Task: estimate the HSE06 result for C_i in zincblende Ge0.5Si0.5 (ordered approximant, q = +1 defect with 1 unpaired e⁻) (remark: from a small supercell, whose images affect the defect strongly).
Answer: on-site force constant of C (softest direction) 3.5 eV/Å², on-site force constant of C (intermediate direction) 22.1 eV/Å² and on-site force constant of C (stiffest direction) 28.4 eV/Å²

Task: estimate the r2SCAN result for C_i in monoclinic HfO2 (uncharged) (remark: its structure depends on the supercell's size).
Answer: on-site force constant of C (softest direction) 7.2 eV/Å², on-site force constant of C (intermediate direction) 21.8 eV/Å² and on-site force constant of C (stiffest direction) 32.8 eV/Å²